DFT results

We ran r²SCAN on Ba2 Ge1 In1 Pd4 in P$\bar{3}$m1 and found that its interband imaginary permittivity ε″ at 3 eV is 5.6 and its interband imaginary permittivity ε″ at 5 eV is 4.4.
When Ga1 In1 Mg4 in P4/mmm is calculated with r²SCAN, the interband imaginary permittivity ε″ at 3 eV is 14 and the interband imaginary permittivity ε″ at 5 eV is 2.7.